Computed values

## Co_4 on clean RuO2(110), lowest form found, unreacted with the surface
r²SCAN+rVV10 results
remark: this method missed its lab check; the slab's magnetism may be an artefact
energy gain per atom on clustering of isolated adatoms (positive if clustering is favourable): 0.39 eV

## Sn_6/ML-WS2 (ML = monolayer), lowest form found, unreacted with the surface
HSE06+D3(BJ)//r²SCAN+rVV10 results
remark: the same calculation in r2SCAN+rVV10 missed its lab check
energy gain per atom on clustering of isolated adatoms (positive if clustering is favourable): 1.65 eV
E_b/n relative to isolated gas-phase atoms (positive = bound): 2.86 eV
splitting energy into 4-atom + 2-atom adsorbed clusters: 2.44 eV